Q: What does DFT-HSE06 give for V on Si's site near the interface of SiO2 on the polar faces of 4H-SiC (1.3 Å into the 4H-SiC from interface 2, the C face, (000-1), of 4H-SiC against SiO2, at a site bonded to 4 C) (remark: one site in one model; shallow levels aren't counted)?
A: The most stable defect charge state at the valence-band edge of 4H-SiC is 1 e and the most stable charge state when EF lies at the CBM of 4H-SiC is -1 e.